crystal; space group; case; theory; remark; result
orthorhombic AgSrAsO4; Cmcm, #63; Cr_As center; r2SCAN with HSE06 band edges; -; "number of unpaired spins in charge state +1 0.00; number of unpaired spins in charge state 0 1; number of unpaired spins in charge state -1 2"
okayamalite (Ca2SiB2O7); -; Be_B center; r2SCAN with HSE06 band edges; further charges may be stable; "number of unpaired spins in charge state 0 1; number of unpaired spins in charge state -1 0.00"
monoclinic lanthanum zirconate; C2/m, #12; Mn_Zr center; r2SCAN with HSE06 band edges; -; "number of unpaired spins in charge state +3 0.00; number of unpaired spins in charge state +2 1; number of unpaired spins in charge state +1 2; number of unpaired spins in charge state 0 3; number of unpaired spins in charge state -1 4; number of unpaired spins in charge state -2 5"
baddeleyite-type TiO2; P21/c; Ti vacancy; r2SCAN with HSE06 band edges; further charges may be stable; "number of unpaired spins in charge state +2 0.00; number of unpaired spins in charge state +1 1; number of unpaired spins in charge state 0 0.00; number of unpaired spins in charge state -4 0.00"
monoclinic CdMgO2; Cm, #8; Fe_Mg center, 2a site at (0.26, 0, 0.76); r2SCAN with HSE06 band edges; "further charges may be stable; Its formation energy is below zero at every Fermi level, so either the crystal takes up this defect in bulk, or a competing phase that would limit it isn't listed"; "number of unpaired spins in charge state +2 4; number of unpaired spins in charge state +1 5"
GeIrSe; P21; I on Se's site, site 2a at 0.15 0.75 0.62; r2SCAN with HSE06 band edges; further charges may be stable; "number of unpaired spins in charge state +1 0.00; number of unpaired spins in charge state 0 1"
monoclinic Zn3CaO4; Cm, #8; Ni_Zn center, 2a site at (0.24, 0, 0.89); r2SCAN with HSE06 band edges; further charges may be stable; "number of unpaired spins in charge state +1 3; number of unpaired spins in charge state 0 2"
monoclinic ZnMg4O5; C2/m, #12; N_O center, 4i position, fractional coordinates 0.4, 0, 0.1; r2SCAN with HSE06 band edges; -; "number of unpaired spins in charge state +1 2; number of unpaired spins in charge state 0 1; number of unpaired spins in charge state -1 0.00"
fergusonite YNbO4; C2/c; Y on Nb's site; r2SCAN with HSE06 band edges; further charges may be stable; "number of unpaired spins in charge state 0 0.00; number of unpaired spins in charge state -1 1; number of unpaired spins in charge state -2 0.00"
AsSF; P21/m; interstitial F; r2SCAN+rVV10 with HSE06 band edges; -; "number of unpaired spins in charge state +1 0.00; number of unpaired spins in charge state 0 1; number of unpaired spins in charge state -1 0.00"
trigonal Al2Mg2Se5; P-3m1, #164; Si_Al center; r2SCAN+rVV10 with HSE06 band edges; -; "number of unpaired spins in charge state +1 0.00; number of unpaired spins in charge state 0 1; number of unpaired spins in charge state -1 0.00"
hexagonal Sr3SbBO3; P6_3/mmc, #194; Sb_O center; r2SCAN with HSE06 band edges; -; "number of unpaired spins in charge state +3 0.00; number of unpaired spins in charge state +2 1; number of unpaired spins in charge state +1 0.00; number of unpaired spins in charge state 0 1; number of unpaired spins in charge state -1 0.00"
orthorhombic Nb2Mg3O8; Cmce, #64; O_i center; r2SCAN with HSE06 band edges; -; "number of unpaired spins in charge state +2 2; number of unpaired spins in charge state +1 1; number of unpaired spins in charge state 0 0.00; number of unpaired spins in charge state -1 1; number of unpaired spins in charge state -2 0.00"
CaIrO3-type magnesium metagermanate; -; Mg_i center; r2SCAN with HSE06 band edges; -; "number of unpaired spins in charge state +2 0.00; number of unpaired spins in charge state +1 1; number of unpaired spins in charge state 0 0.00"
tetragonal lanthanum vanadate; -; Vac_O center; r2SCAN with HSE06 band edges; further charges may be stable; "number of unpaired spins in charge state +2 0.00; number of unpaired spins in charge state +1 1; number of unpaired spins in charge state 0 0.00"
hexagonal MgNa6S4; P6_3mc, #186; vanadium replacing magnesium; r2SCAN with HSE06 band edges; -; "number of unpaired spins in charge state +3 0.00; number of unpaired spins in charge state +2 1; number of unpaired spins in charge state +1 2; number of unpaired spins in charge state 0 3"
monoclinic C7H6Cl2N4; P2_1/c, #14; S_Cl center, 4e site (0.39, 0.1, 0.78); r2SCAN+rVV10 with HSE06 band edges; -; "number of unpaired spins in charge state +1 0.00; number of unpaired spins in charge state 0 1; number of unpaired spins in charge state -1 0.00"
K3VO3S; P21/m; Mo on V's site; r2SCAN with HSE06 band edges; further charges may be stable; "number of unpaired spins in charge state +1 0.00; number of unpaired spins in charge state 0 1"
orthorhombic scandium molybdate; Pbcn, #60; Mo_Sc center; r2SCAN with HSE06 band edges; further charges may be stable; "number of unpaired spins in charge state +3 0.00; number of unpaired spins in charge state +2 1; number of unpaired spins in charge state +1 2; number of unpaired spins in charge state 0 3"
K2LiInAs2; Cmce; In on Li's site; r2SCAN+rVV10 with HSE06 band edges; further charges may be stable; "number of unpaired spins in charge state +2 0.00; number of unpaired spins in charge state +1 1; number of unpaired spins in charge state 0 0.00"
PtOF2; Pca21; Cl on O's site; r2SCAN+rVV10 with HSE06 band edges; further charges may be stable; "number of unpaired spins in charge state +1 0.00; number of unpaired spins in charge state 0 1"
cubic perovskite CsCaF3; Pm-3m; F vacancy; r2SCAN with HSE06 band edges; -; "number of unpaired spins in charge state +1 0.00; number of unpaired spins in charge state 0 1; number of unpaired spins in charge state -1 0.00"
hexagonal antiperovskite Ba3SbN; P63/mmc; N on Sb's site; r2SCAN+rVV10 with HSE06 band edges; -; "number of unpaired spins in charge state +3 1; number of unpaired spins in charge state +2 0.00; number of unpaired spins in charge state 0 0.00"
h-BN; P63/mmc; interstitial P; r2SCAN+rVV10 with HSE06 band edges; -; "number of unpaired spins in charge state +2 1; number of unpaired spins in charge state +1 2; number of unpaired spins in charge state 0 1; number of unpaired spins in charge state -1 0.00; number of unpaired spins in charge state -2 1"